1. melt-quenched amorphous Ga₀.₇₅Mg₀.₂₅O₁.₃₈: DFT-r2SCAN (remark: a learned potential made the glass) static relative permittivity εr 10.137
2. amorphous Y79Al21 oxynitride with 7% N: r²SCAN+rVV10 (remark: a learned potential made the glass) average BEC of Al 2.59 e, average BEC of N -2.76 e, average BEC of O -2.35 e, average BEC of Y 3.65 e